[DFT-PBEsol] pseudomorphic Fe film on the bare TiC(100) surface (remark: the same calculation in r2SCAN+rVV10 missed its lab check on wetting): formation energy per atom of monolayer 1 relative to the unstrained bulk metal (negative = wetting) = 1.21 eV, ΔE_f (ML 2) per atom vs. unstrained bulk metal = -0.51 eV, ΔE_f (ML 3) per atom vs. unstrained bulk metal = 0.29 eV, excess surface energy of the monolayer-covered substrate over the bare substrate, bulk-metal reference = 2.08 J m⁻², first-layer binding energy per atom with respect to isolated gas-phase atoms (positive if bound) = 4.44 eV